Calculated properties

| Formula | Symmetry | Method | Result |
|---|---|---|---|
| orthorhombic Cs2Pb2I3ClBr2 | Fmmm | DFT (PBEsol) | mean distance from I to its 2 nearest neighbours 3.132 Å |
| orthorhombic Cs2PbSnI5Cl | Pmmm | DFT (PBE) | mean distance from I to its 2 nearest neighbours 3.153 Å |
| monoclinic Bi2IBr | C2/m | r2SCAN+D3(BJ) | mean distance from I to its 2 nearest neighbours 3.110 Å; mean distance from Br to its 2 nearest neighbours 2.929 Å |